formula	symmetry	case	theory	remark	surface energy σ [J/m^2]
ordered Ge0.25Si0.75O2	Immm, #71	(010) facet, 9.0 Å film	LAK	doubtful: it includes the strain energy of another functional's geometry	1.4
TiVO4	Cmmm, #65	(010) facet, 9.9 Å film	PBE	-	0.4
PtNiAl2	Pmn2_1, #31	(100) facet, 6.2 Å film	PBE	-	1.6
NbO	Pm-3m	(110) surface, 9.9 Å film	PBEsol	-	2.7
RhPtO4	Cmmm	(010) surface, 9.6 Å film	WC	doubtful: it includes the strain energy of another functional's geometry	1.1
ordered Al0.5Ga0.5As	P-4m2, #115	(100) facet, 14.3 Å film	PET-OMAD-S (machine-learned potential)	-	0.7
HfZrNbN3	Imm2	(010) surface, 9.0 Å film	PBE	-	1.4
yttrium(III) phosphide (YP)	Fm-3m, #225	(001) facet, 16.8 Å film	PBEsol	-	0.8